Simulation summary

| compound | symmetry | theory | volume [Å³/atom] |
|---|---|---|---|
| VMoP2 | Pmc21 | r2SCAN+SOC | 14.0 |
| Ca2Zn2GeSn | P-6m2 | HSE06 | 23.8 |